DFT-r2SCAN predicts that Al₃Mg₂S₈Ti [R3̄m] has an average Mg vibrational frequency ω_av of 269 cm⁻¹, an average Al vibrational frequency ω_av of 265 cm⁻¹, an average Ti vibrational frequency ω_av of 214 cm⁻¹ and an average S vibrational frequency ω_av of 257 cm⁻¹.
DFT-r2SCAN predicts that GeN₂Sr [C2/c] has an average Sr vibrational frequency ω_av of 134 cm⁻¹, an average Ge vibrational frequency ω_av of 274 cm⁻¹ and an average N vibrational frequency ω_av of 506 cm⁻¹.
DFT-r2SCAN predicts that AgF₆Si [P1̄] has an average Ag vibrational frequency ω_av of 141 cm⁻¹, an average Si vibrational frequency ω_av of 540 cm⁻¹ and an average F vibrational frequency ω_av of 353 cm⁻¹.
DFT-r2SCAN gives Ca4BiAsO [I4mm] an average Ca vibrational frequency ω_av of 175 cm⁻¹, an average Bi vibrational frequency ω_av of 75 cm⁻¹, an average As vibrational frequency ω_av of 124 cm⁻¹ and an average O vibrational frequency ω_av of 346 cm⁻¹.
DFT-r2SCAN gives IrVO5 [C2/c] an average Ir vibrational frequency ω_av of 197 cm⁻¹, an average V vibrational frequency ω_av of 406 cm⁻¹ and an average O vibrational frequency ω_av of 452 cm⁻¹.
DFT-r2SCAN predicts that MnAlSi [Pnma] has an average Mn vibrational frequency ω_av of 283 cm⁻¹, an average Al vibrational frequency ω_av of 349 cm⁻¹ and an average Si vibrational frequency ω_av of 323 cm⁻¹.
DFT-r2SCAN predicts that AgO₆RhTe [P3̄1c] has an average phonon frequency of 353 cm⁻¹, a Debye temperature from the mean phonon frequency of 678 K, a maximum phonon gap of 39 cm⁻¹, a phonon zero-point energy E_ZP of 65.7 meV per atom and a specific heat at constant volume at 298 K of 0.395 J/(g K).
DFT-r2SCAN predicts that xenotime ErO₄P has an average Er vibrational frequency ω_av of 148 cm⁻¹, an average P vibrational frequency ω_av of 656 cm⁻¹ and an average O vibrational frequency ω_av of 523 cm⁻¹.
DFT-r2SCAN predicts that O₅Ta₂ [C2/m] has an average Ta vibrational frequency ω_av of 190 cm⁻¹ and an average O vibrational frequency ω_av of 440 cm⁻¹.
r2SCAN+U gives BMnO₄Pb [Pnma] an average Pb vibrational frequency ω_av of 82 cm⁻¹, an average Mn vibrational frequency ω_av of 283 cm⁻¹, an average B vibrational frequency ω_av of 875 cm⁻¹ and an average O vibrational frequency ω_av of 468 cm⁻¹.
DFT-r2SCAN predicts that BaCa₂O₃ [P3̄m1] has an average Ba vibrational frequency ω_av of 104 cm⁻¹, an average Ca vibrational frequency ω_av of 215 cm⁻¹ and an average O vibrational frequency ω_av of 301 cm⁻¹.
DFT-r2SCAN predicts that BaO₈Si₃Zn [P1̄] has an average Ba vibrational frequency ω_av of 92 cm⁻¹, an average Zn vibrational frequency ω_av of 191 cm⁻¹, an average Si vibrational frequency ω_av of 598 cm⁻¹ and an average O vibrational frequency ω_av of 502 cm⁻¹.
DFT-r2SCAN gives double perovskite MgO₆OsSr₂ an average phonon frequency of 322 cm⁻¹, a Debye temperature from the mean phonon frequency of 617 K, a maximum phonon gap of 66 cm⁻¹, a phonon zero-point energy E_ZP of 59.8 meV per atom and a specific heat at constant volume at 298 K of 0.409 J/(g K).
DFT-r2SCAN predicts that Ag₃F₈ [P2₁/c] has an average Ag vibrational frequency ω_av of 176 cm⁻¹ and an average F vibrational frequency ω_av of 289 cm⁻¹.
r2SCAN+U+rVV10 gives Mn₅O₁₂Sn [C2/m] an average Mn vibrational frequency ω_av of 332 cm⁻¹, an average Sn vibrational frequency ω_av of 199 cm⁻¹ and an average O vibrational frequency ω_av of 491 cm⁻¹.
DFT-r2SCAN predicts that As₂CoZr₆ [P6̄2m] has an average Zr vibrational frequency ω_av of 158 cm⁻¹, an average Co vibrational frequency ω_av of 162 cm⁻¹ and an average As vibrational frequency ω_av of 171 cm⁻¹.
DFT-r2SCAN predicts that KO₁₂P₃Zr₂ [R3̄c] has an average K vibrational frequency ω_av of 102 cm⁻¹, an average Zr vibrational frequency ω_av of 235 cm⁻¹, an average P vibrational frequency ω_av of 656 cm⁻¹ and an average O vibrational frequency ω_av of 495 cm⁻¹.
DFT-r2SCAN predicts that AlF₆LiSr [P3̄1c] has an average Li vibrational frequency ω_av of 370 cm⁻¹, an average Sr vibrational frequency ω_av of 137 cm⁻¹, an average Al vibrational frequency ω_av of 464 cm⁻¹ and an average F vibrational frequency ω_av of 306 cm⁻¹.
DFT-r2SCAN predicts that MgSe₂Sn [R3̄m] has an average Mg vibrational frequency ω_av of 178 cm⁻¹, an average Sn vibrational frequency ω_av of 75 cm⁻¹ and an average Se vibrational frequency ω_av of 108 cm⁻¹.
r2SCAN+rVV10 predicts that CuPt-type As₂GaIn has an average In vibrational frequency ω_av of 129 cm⁻¹, an average Ga vibrational frequency ω_av of 165 cm⁻¹ and an average As vibrational frequency ω_av of 178 cm⁻¹.
r2SCAN+rVV10 gives FNPd [P1̄] an average phonon frequency of 370 cm⁻¹, a Debye temperature from the mean phonon frequency of 710 K, a maximum phonon gap of 1658 cm⁻¹, a phonon zero-point energy E_ZP of 68.9 meV per atom and a specific heat at constant volume at 298 K of 0.433 J/(g K).
DFT-r2SCAN predicts that ErBi2O4Cl [P4/mmm] has an average Er vibrational frequency ω_av of 127 cm⁻¹, an average Bi vibrational frequency ω_av of 117 cm⁻¹, an average O vibrational frequency ω_av of 403 cm⁻¹ and an average Cl vibrational frequency ω_av of 119 cm⁻¹.
DFT-r2SCAN gives Zn3B7O13F [R3c] an average Zn vibrational frequency ω_av of 170 cm⁻¹, an average B vibrational frequency ω_av of 880 cm⁻¹, an average O vibrational frequency ω_av of 612 cm⁻¹ and an average F vibrational frequency ω_av of 238 cm⁻¹.
DFT-r2SCAN gives Na2ZnB6O11 [C2/c] an average Na vibrational frequency ω_av of 168 cm⁻¹, an average Zn vibrational frequency ω_av of 174 cm⁻¹, an average B vibrational frequency ω_av of 906 cm⁻¹ and an average O vibrational frequency ω_av of 564 cm⁻¹.
r2SCAN+rVV10 gives FrH₅K₄ [C2/m] an average Fr vibrational frequency ω_av of 38 cm⁻¹, an average K vibrational frequency ω_av of 99 cm⁻¹ and an average H vibrational frequency ω_av of 586 cm⁻¹.
r2SCAN+rVV10 gives CdSnSbAs [I212121] an average Cd vibrational frequency ω_av of 96 cm⁻¹, an average Sn vibrational frequency ω_av of 128 cm⁻¹, an average Sb vibrational frequency ω_av of 122 cm⁻¹ and an average As vibrational frequency ω_av of 160 cm⁻¹.
DFT-r2SCAN predicts that Cu₈O₇ [Cm] has an average phonon frequency of 312 cm⁻¹, a Debye temperature from the mean phonon frequency of 599 K, a maximum phonon gap of 9 cm⁻¹, a phonon zero-point energy E_ZP of 58.1 meV per atom and a specific heat at constant volume at 298 K of 0.484 J/(g K).
r2SCAN+rVV10 predicts that C₄H₈ClLiO₂ [P2₁2₁2₁] has an average Li vibrational frequency ω_av of 386 cm⁻¹, an average H vibrational frequency ω_av of 1712 cm⁻¹, an average C vibrational frequency ω_av of 830 cm⁻¹, an average O vibrational frequency ω_av of 548 cm⁻¹ and an average Cl vibrational frequency ω_av of 126 cm⁻¹.
DFT-r2SCAN predicts that Cu₆La₄MnS₁₀ [P1̄] has an average La vibrational frequency ω_av of 108 cm⁻¹, an average Cu vibrational frequency ω_av of 113 cm⁻¹, an average Mn vibrational frequency ω_av of 110 cm⁻¹ and an average S vibrational frequency ω_av of 233 cm⁻¹.
DFT-r2SCAN predicts that La₃O₈PbV [Cmcm] has an average Pb vibrational frequency ω_av of 91 cm⁻¹, an average La vibrational frequency ω_av of 137 cm⁻¹, an average V vibrational frequency ω_av of 410 cm⁻¹ and an average O vibrational frequency ω_av of 375 cm⁻¹.
r2SCAN+rVV10 gives Ag₂Cl₆Re [R3̄] an average Ag vibrational frequency ω_av of 61 cm⁻¹, an average Re vibrational frequency ω_av of 136 cm⁻¹ and an average Cl vibrational frequency ω_av of 193 cm⁻¹.
DFT-r2SCAN gives AlBa₃F₉ [Pnma] an average Ba vibrational frequency ω_av of 103 cm⁻¹, an average Al vibrational frequency ω_av of 467 cm⁻¹ and an average F vibrational frequency ω_av of 267 cm⁻¹.